Calculated properties

When the Cd3Al2Si3P8(120) surface (space group Pc) is calculated with r²SCAN+rVV10 (remark: may be polar), the surface energy is 0.90 J/m².

When the Ti5CN4(10-17) surface (space group R-3m) is calculated with r²SCAN, the surface energy is 1.95 J/m².